First-principles data

| formula | case | theory | remark | transition-state level, with the zero of energy at the separated reactants [eV] | transition-state energy relative to the adsorbed state [eV] | ΔE_TS = E_TS(with inhibitor) − E_TS(without inhibitor), best site on each surface [eV] |
|---|---|---|---|---|---|---|
| non-crystalline Al2O3 with 7.2 surface OH groups per square nanometer | reaction O-H* + Ru(EtCp)2 → O-Ru(EtCp)* + EtCpH (Ru(EtCp)2 = bis(ethylcyclopentadienyl)ruthenium) at a full inhibitor layer of butylphosphonic acid (bound by BuPO3H2 + OH* → PC4H10O3* + H2O; 5.4 per nm²), less one molecule per cell,, 1.11 nm² surface unit cell | HSE06-D3(BJ)//r2SCAN+rVV10 | not checked against measurements; a structure isn't fully relaxed; from a constrained structure, not a true saddle; one patch of a glass that a learned potential made; the reference layer relaxed to a lower form; the slab has a lower form | 5.69 | 6.50 | 4.74 |